Formula, Symmetry, Method, Mean interband ε2 from 800 to 2500 nm
NbIr2Pt, #123, r²SCAN, 30